When the aqueous-phase oxidation of SiF3-SnH3 (a cluster representing SiGeSn) at the Si-Sn bond by the HO2⁻ ion (3 additional explicit water molecules, 1 M etchant, stepwise oxidation, alternative to the lowest pathway found) is calculated with ωB97M-V/C-PCM//B3LYP-D4 (remark: this method missed its lab check; rough, as a constrained structure stands in for a saddle), the ΔG‡ at 25 °C (maximum rise in G from the reactants or any prior minimum) is 48.1 kJ mol⁻¹.
We ran r2SCAN with semicore states on an O atom (bonded to 2 In, 1 Ga and 1 Zn at 1.87 to 2.43 Å) in amorphous InGaZnO4 with a low mass density of 5.24 g cm⁻³ (defect-free quenched configuration #4) (remark: such values missed their lab check; a learned potential made the glass) and found that its C_Q(¹⁷O) is -2.40 MHz.
We ran ωB97M-V//r2SCAN+rVV10 on WCl5(ads) on a-HfO2, OH site density 6.7 /nm² (not dissociated, surface concentration 0.84E14 cm-2) (remark: not checked against measurements; one small patch, and a learned potential made the glass; a bond of the surface opens) and found that its energy of adsorption, negative when adsorption is favorable is -3.11 eV.
We ran ωB97X-D3(BJ) on gaseous SiF3(NHMe)⁻ (doublet, anion of: trifluoro(methylamino)silane) (remark: the ion is at best metastable) and found that its zero-point energy correction is 1.692 eV.